1. dissociative electron attachment to gas-phase PtO3 yielding PtO2⁻ + O: B2GP-PLYP-D3(BJ)//ωB97X-D3(BJ) (remark: not checked against measurements) thermochemical reaction threshold ΔE(0 K) -0.35 eV
2. a-HfO2 with a surface OH coverage of 6.7 per nm², HfCl4 adsorbed on a full inhibitor layer of pyrrole (bound by pyrrole + OH* → C4H4N* + H2O; 3.3 per nm²), less one molecule per cell,, simulation cell cross-section 1.19 nm²: transition-state theory on optB88-vdW//r2SCAN+rVV10 (remark: not checked against measurements; one patch of a glass that a learned potential made; with estimated vibrations) Arrhenius activation energy for molecular desorption (250 °C) 2.13 eV, log10(k_des/s⁻¹) for molecular desorption at 150 °C -8.0, log10(k_des/s⁻¹) for molecular desorption at 250 °C -3.2, log10(k_des/s⁻¹) for molecular desorption at 350 °C 0.1
3. clean (0001) facet of Ru, bis(ethylcyclopentadienyl)ruthenium adsorbed on a full inhibitor layer of 1,2,4-triazole (bound by triazole → C2H3N3*; 3.8 per nm²), less one molecule per cell,, simulation cell cross-section 1.57 nm²: r2SCAN+rVV10 (remark: not checked against measurements) molecular adsorption energy (negative if bound) -1.07 eV
4. iodine adatom on the silicon-terminated TaSi2(10-12) surface: rev-vdW-DF2 (remark: the surface itself rearranges) ΔZPVE on adsorption 0.02 eV, net adsorbate charge (Bader partitioning of the electron density) -0.39 e, adsorption-induced work function change at a coverage of one adsorbate per 1.53 nm² -0.18 eV, highest adsorbate normal-mode frequency (harmonic approximation) 114 cm^-1
5. the gas-phase reaction PI3 + NH3 → PI2(NH2) + HI: ωB97M-V//PBE0-D3(BJ) (remark: not checked against measurements; the barrier from the reactants' complex may be much higher) Δ‡H (one step, 298 K, from separated reactants) 30.9 kJ mol⁻¹, Gibbs free energy of activation at 298 K and 1 bar (one step, relative to separated reactants) 73 kJ mol⁻¹, Gibbs free energy of activation at 500 K and 1 bar (one step, relative to separated reactants) 102 kJ mol⁻¹, Gibbs free energy of activation at 700 K and 1 bar (one step, relative to separated reactants) 131 kJ mol⁻¹
6. wurtzite GaN (P63mc), Zn on Ga's site next to interstitial H, charge 0, atom: Zn with 1 H at 1.81 Å and 3 N at 1.94 Å, part of the defect: r2SCAN meta-GGA ground-state Bader charge of Zn 1.04 e
7. CH3CC* → CH3C* + C* on Rh(111): rev-vdW-DF2 (remark: not checked against measurements) surface reaction energy ΔE, each adsorbate in its own cell -0.58 eV
8. gaseous AlCpH, name: (cyclopentadienyl)hydridoaluminium: ωB97M-V//ωB97X-D3(BJ) change in cation energy upon geometry optimization from the neutral structure -1.20 eV, anion energy change on relaxation from the neutral geometry (with rearrangement) -0.84 eV